Computed values

We ran r2SCAN on HSE06 geometries on N on O's site next to interstitial H in beta-Ga2O3 (C2/m) (charge +1, spin 1/2, on the O site with 3 Ga at a mean 1.87 Å, about C1 symmetry, nucleus: O with 3 Ga at 1.84 to 1.96 Å, 2.68 Å from the atom with the most spin) (remark: this charge is never the stable one) and found that its e²qQ/h for ¹⁷O is 5.39 MHz and its Voronoi spin population of the atom is 0.061 electrons.
We ran DD-PBE0 on HSE06 geometries on a C atom occupying an O lattice site in ordered Hf₀.₅Zr₀.₅O₂ (Pc, monoclinic) (polar orthorhombic phase, Hf and Zr in alternate (001) planes, charge +3, spin 1/2, on the O site with 2 Hf and 2 Zr at a mean 2.19 Å, about C1 symmetry, nucleus: O with 2 Zr at 2.12 to 2.30 Å and 2 Hf at 2.12 to 2.33 Å, 2.76 Å from the atom with the most spin) (remark: the sign means little, as η is near 1) and found that its e²qQ/h for ¹⁷O is 0.76 MHz.
When Ge on Zr's site in monoclinic ZrO2 (P21/c) (charge -1, spin 1/2, about C1 symmetry, nucleus: O with 3 Zr at 2.10 to 2.20 Å, 2.47 Å from the atom with the most spin) is calculated with r2SCAN on HSE06 geometries (remark: this charge is never the stable one), the e²qQ/h for ¹⁷O is -0.86 MHz and the Voronoi spin population of the atom is 0.057 electrons.
We ran PBEsol on HSE06 geometries on a Si atom occupying an Al lattice site paired with an O vacancy defect in α-Al₂O₃ (R-3c, rhombohedral) (charge -2, spin 1/2, about C1 symmetry, nucleus: O with 4 Al at 1.87 to 1.94 Å, 3.36 Å from the atom with the most spin) (remark: the sign means little, as η is near 1) and found that its e²qQ/h for ¹⁷O is 2.13 MHz.
We ran r2SCAN on HSE06 geometries on a B atom occupying a Si lattice site paired with a C atom occupying an O lattice site in α-quartz SiO₂ (P3₂21, trigonal) (charge 0, spin 1/2, about C1 symmetry, nucleus: O with 1 B at 1.36 Å and 1 Si at 1.62 Å, 2.55 Å from the atom with the most spin) and found that its e²qQ/h for ¹⁷O is -5.07 MHz and its Voronoi spin population of the atom is 0.021 electrons.
When interstitial H next to interstitial H in rutile TiO2 (P42/mnm) (charge 0, spin 1, about C1 symmetry, nucleus: O with 3 Ti at 1.87 to 2.03 Å, 5.85 Å from the atom with the most spin) is calculated with r2SCAN on HSE06 geometries (remark: the sign means little, as η is near 1), the e²qQ/h for ¹⁷O is 1.27 MHz.
When an Y atom occupying a Hf lattice site in monoclinic HfO₂ (P2₁/c, monoclinic) (charge 0, spin 1/2, about C1 symmetry, nucleus: O with 3 Hf at 2.04 to 2.15 Å, 2.69 Å from the atom with the most spin) is calculated with r2SCAN on HSE06 geometries (remark: a lower, rearranged state exists), the e²qQ/h for ¹⁷O is -0.46 MHz and the Voronoi spin population of the atom is 0.034 electrons.
We ran PBEsol on HSE06 geometries on Cu on Zn's site in wurtzite ZnO (P63mc) (charge 0, spin 1/2, about Cs symmetry, nucleus: O with 3 Zn at 1.96 to 1.98 Å and 1 Cu at 1.99 Å, 1.99 Å from the atom with the most spin, mean of 2 alike) (remark: not a gapped ground state in this method; its structure isn't quite that of the measured centre; the sign means little, as η is near 1) and found that its e²qQ/h for ¹⁷O is -0.84 MHz.